DFT results

HSE run on Zn2MoHf2(100) surface [Cmmm], film thickness 5.4 Å finished: vacuum work function = 3.81 eV
GGA-PBEsol run on Ag2AuPt [R-3m] finished: frequency of the lowest Γ-point optical mode (negative values denote imaginary frequencies) = 39.00 1/cm
HSE run on Pd4Mn(110) surface [I4/m], film thickness 4.3 Å (remark: not the ground state) finished: calculated band gap = 0.00 eV
GGA-PBEsol run on Ga4Zn3PtCa2 [P-4m2], Na incorporated on the Ca sublattice, sublattice concentration 1/8 finished: D(E) averaged from about 0.4 eV below to about 0.4 eV above E_F = 0.392 states/eV per atom
r²SCAN run on strontium tungstate(010) surface [Cmc21], film thickness 14.5 Å finished: calculated band gap = 2.92 eV
HSE run on BiSc6Se3 [P21/m] (remark: doubtful: it includes the strain energy of another functional's geometry) finished: formation energy from the elements = -1.18 eV/atom
HSE run on InZr3CN [P-3m1], neutral antisite Zr on the In sublattice, cell size N_atoms = 36 finished: D(E) averaged from about 0.4 eV below to about 0.4 eV above E_F = 0.341 states/eV per atom
HISS run on Y2ScRh3 [Cmmm], (010) surface, 14.1 Å film (remark: doubtful: it includes the strain energy of another functional's geometry) finished: surface energy σ = 1.32 J/m2